First-principles data

When La_Hf–Zr_Hf in monoclinic hafnia (charge +1, spin 1, about C1 symmetry, nucleus: La with 7 O at 2.31 to 2.42 Å, part of the defect, 2.34 Å from the atom with the most spin) is calculated with DD-PBE0 on HSE06 geometries, the net spin on the atom (in its Voronoi cell) is 0.039 electrons.